Calculated properties

Task: estimate the DFT-PBEsol result for the band of the Hf-O stretch of OH bonded to Hf and In (one mode per cell) at the reacting site after the step Hf-O-H* + InMe3 → Hf-O-InMe2* + CH4 (earlier: HfCl4 binds at O-H and loses Cl as HCl, then H2O replaces the grafted group's Cl with OH, releasing HCl (three times)) on (101) surface of α-cristobalite SiO2 with 4.9 Q³ silanols/nm² (simulation cell of 1.6 nm²) (remark: not checked against measurements; noisy force constants; the product may have lower forms; rough, from few k-points).
Answer: per-cell infrared absorption intensity summed over x and y in the surface plane 76 km/mol

Task: estimate the rev-vdW-DF2 result for the band of the symmetric Si-C stretch of CH3 bonded to Si (one mode per cell) at the reacting site after the step Si-H* + SiMe3(NMe2) → Si-SiMe3* + HNMe2 on Si(100)-(2×1) with the dangling bond of each dimer atom saturated by H (simulation cell of 1.2 nm²) (remark: not checked against measurements; the product may have lower forms).
Answer: I_IR per cell (E ⊥ surface) 4.6 km/mol

Q: What does DFT-PBEsol give for the band of the Ga-O stretch of OH bonded to Ga (mixed with the bend of OH bonded to two Zn; the lower in wavenumber of 2 such; one mode per cell) at the reacting site before the step O-HfCl3* + H2O → O-HfCl2(OH)* + HCl (earlier: HfCl4 binds at O-H and loses Cl as HCl) on a-InGaZnO4 (6.9 OH/nm²) (simulation cell of 1.2 nm²) (remark: not checked against measurements; one small patch, and a learned potential made the glass; other bonds also changed, which the equation doesn't show; rough, from few k-points)?
A: The per-cell infrared absorption intensity summed over x and y in the surface plane is 220 km/mol.

Task: estimate the r2SCAN+rVV10 result for the band of the Mo-S stretch of S bonded to Mo and Zn (one mode per cell) at the reacting site after the step S-H* + MoO2Cl2 → S-MoO2Cl* + HCl on mixed adlayer of H2S, SH and H on sphalerite-structure ZnS(110), formed by adsorbing one molecule per top-layer Zn and dissociating a third of the molecules (simulation cell of 1.2 nm²) (remark: not checked against measurements; the product may have lower forms).
Answer: I_IR per cell (E ⊥ surface) 24 km/mol

Q: What does rev-vdW-DF2 give for the band of the Si-O stretch of O bonded to Hf and Si (one mode per cell) at the reacting site after the step O-H* + SiMe3Cl → O-SiMe3* + HCl on hydroxylated monoclinic HfO2(-111), with 2.3 terminal OH and 2.3 bridging OH per nm² (1.3 nm² cell) (remark: not checked against measurements; the product may have lower forms)?
A: The I_IR per cell (E ⊥ surface) is 230 km/mol.

Q: What does DFT-PBEsol give for the band of the C-H stretch of CH3 bonded to N (the lower in wavenumber of 2 such; one mode per cell) at the reacting site after the step SiMe3(NMe2) → SiMe3* + NMe2* on bare Mo(110) surface (simulation cell of 1.1 nm²) (remark: not checked against measurements; the product may have lower forms)?
A: The I_IR per cell (E ⊥ surface) is 2.0 km/mol.

Task: estimate the DFT-PBEsol result for the band of the antisymmetric N-C stretch of CH3 bonded to N (mixed with the rock of CH3 bonded to N; the higher in wavenumber of 2 such; 3 modes per cell) at the reacting site after the step N-H* + Hf(NMe2)4 → N-Hf(NMe2)3* + HNMe2 on a-Si3N4 with 4.3 NH2 sites/nm² and 4.3 NH sites/nm² (simulation cell of 1.2 nm²) (remark: not checked against measurements; one small patch, and a learned potential made the glass; the product may have lower forms).
Answer: I_IR per cell (E ⊥ surface) 9.2 km/mol

Q: What does DFT-PBEsol give for the band of the C-H stretch of CH3 bonded to N (the 2nd highest in wavenumber of 3 such; one mode per cell) at the reacting site after the step Ti(NMe2)4 → Ti(NMe2)3* + NMe2* on Ru(0001) with 0.25 ML of O in hcp hollows, (2×2) (simulation cell of 1.0 nm²) (remark: not checked against measurements; the product may have lower forms)?
A: The I_IR per cell (E ⊥ surface) is 1.4 km/mol.

Q: What does DFT-PBEsol give for the band of the antisymmetric deformation of CH3 bonded to N (mixed with the umbrella of CH3 bonded to N; 8 modes per cell) at the reacting site after the step SiMe2(NMe2)2 → SiMe2(NMe2)* + NMe2* on bare α-Al2O3(0001) (1.4 nm² cell) (remark: not checked against measurements; other bonds also changed, which the equation doesn't show; the product may have lower forms)?
A: The I_IR per cell (E ⊥ surface) is 24 km/mol.